Task: estimate the DFT (r2SCAN) result for Ca3MoO5 (calcium molybdenum oxide) in P-1 (remark: the magnetic order is undecided).
Answer: net magnetization 0.22 μB per atom

Q: What does r2SCAN+rVV10 give for GaGePo in R-3m?
A: The net magnetization is 0.00 μB per atom.

Q: What does r2SCAN+rVV10 give for FeV3S4Cl4 in Cc (remark: the magnetic order is undecided)?
A: The net magnetization is 0.08 μB per atom.

Q: What does r2SCAN+rVV10 give for Bi2Mg9Te6 (bismuth magnesium telluride) in C2?
A: The net magnetization is 0.00 μB per atom.

Q: What does r2SCAN+rVV10 give for In2Ge3Sb2 in Pmn21?
A: The net magnetization is 0.00 μB per atom.

Q: What does DFT (r2SCAN) give for Ti5Zr3Fe3Li4Na9O27 in P1?
A: The net magnetization is 0.00 μB per atom.

Task: estimate the r2SCAN+rVV10 result for PbTa2S7 (lead tantalum sulfide) in P21/m.
Answer: net magnetization 0.00 μB per atom

Q: What does r2SCAN+rVV10 give for WS4 (tungsten sulfide) in P-1?
A: The net magnetization is 0.00 μB per atom.

Task: estimate the r2SCAN+rVV10 result for Au2RuTe3 (gold ruthenium telluride) in P63/mmc.
Answer: net magnetization 0.00 μB per atom

Task: estimate the DFT (r2SCAN) result for SrCrCoPdP3 in Pbcm (remark: the magnetic order is undecided).
Answer: net magnetization 0.39 μB per atom

Q: What does DFT (r2SCAN) give for Co2SnGe in P21/c?
A: The net magnetization is 0.00 μB per atom.

Task: estimate the DFT (r2SCAN) result for BaSiH6 in R-3m.
Answer: net magnetization 0.00 μB per atom

Q: What does r2SCAN+rVV10 give for Ir2MgSi4O12 in P-1?
A: The net magnetization is 0.00 μB per atom.

Task: estimate the r2SCAN+U result for CrMnSiO4 in Pnma.
Answer: net magnetization 0.14 μB per atom

Q: What does DFT (r2SCAN) give for Pd2AuGaO5 (palladium gold gallium oxide) in Pmmm?
A: The net magnetization is 0.00 μB per atom.

Q: What does DFT (r2SCAN) give for In3WO6 (indium tungsten oxide) in R-3?
A: The net magnetization is 0.00 μB per atom.

Task: estimate the r2SCAN+U+rVV10 result for Tc8MnCu6CaO24 in R3 (remark: the magnetic order is undecided).
Answer: net magnetization 0.03 μB per atom

Q: What does rev-vdW-DF2 give for HfTe4 (hafnium telluride) in Ibam?
A: The net magnetization is 0.00 μB per atom.

Task: estimate the DFT (r2SCAN) result for InGaB2O6 in R-3.
Answer: net magnetization 0.00 μB per atom

Q: What does DFT (r2SCAN) give for intermetallic Cu2NiIn in C2/m?
A: The net magnetization is 0.00 μB per atom.

Q: What does DFT (r2SCAN) give for PaN2 (protactinium nitride) in Fm-3m?
A: The net magnetization is 0.25 μB per atom.

Q: What does DFT (r2SCAN) give for Ge-II?
A: The net magnetization is 0.00 μB per atom.

Task: estimate the r2SCAN+rVV10 result for NiTi2Te5 (nickel titanium telluride) in C2/m.
Answer: net magnetization 0.00 μB per atom

Task: estimate the DFT (r2SCAN) result for Mn3IrSi (manganese iridium silicide) in P213 (remark: the magnetic order is undecided).
Answer: net magnetization 0.68 μB per atom

Q: What does r2SCAN+U give for TcCrOF5 in Pc?
A: The net magnetization is 0.00 μB per atom.

Q: What does r2SCAN+rVV10 give for ZrAsF in P213?
A: The net magnetization is 0.00 μB per atom.

Task: estimate the DFT (r2SCAN) result for chalcopyrite AlCuTe2.
Answer: net magnetization 0.00 μB per atom

Task: estimate the r2SCAN+rVV10 result for In2GeTe4 in I4.
Answer: net magnetization 0.00 μB per atom

Task: estimate the DFT (r2SCAN) result for intermetallic Ti4Mn3Fe in Im-3m.
Answer: net magnetization 0.41 μB per atom

Task: estimate the r2SCAN+U result for NiIn3O6 (nickel indium oxide) in R-3 (remark: the magnetic order is undecided).
Answer: net magnetization 0.10 μB per atom

Q: What does r2SCAN+rVV10 give for LaYMn2As2Te2 in Pmm2?
A: The net magnetization is 0.00 μB per atom.

Task: estimate the DFT (r2SCAN) result for TiMo4Ga2 in Pmmm.
Answer: net magnetization 0.00 μB per atom